Q: What does r²SCAN give for monoclinic Ag2Al2SSe3 (C2, no. 5)?
A: The lattice parameter along the a axis is 12.22 Å, the lattice parameter b is 5.980 Å, the unit-cell parameter c is 5.874 Å, the mass density is 4.734 g/cm^3, the ⟨dNN⟩ is 2.382 Å and the conventional-cell β is 118.3 degrees.

Q: What does HSEsol give for a 2D slab of tetragonal MnFeS2 (P-4m2, no. 115) (1 layer thick)?
A: The magnetic moment is 2.20 μB/atom.

Task: estimate the r²SCAN result for substitutional carbon on the boron site (C_B) in hexagonal YNi4B (P6/mmm, no. 191) (with 25% carbon).
Answer: lattice parameter along the a axis 4.953 Å, unit-cell parameter c 6.845 Å, mean dopant-site bond length (CN = 6) 1.979 Å and change in average atomic volume -0.399 %

Q: What does r²SCAN give for rhombohedral CdHgS2 (R-3m, no. 166)?
A: The volume is 26.5 Å³/atom.